HCOO on Ir(100) by optB88-vdW//rev-vdW-DF2 (remark: the same calculation in rev-vdW-DF2 missed its lab check) → E_f [H2O(g)/CH4(g)/H2(g) reference] 0.84 eV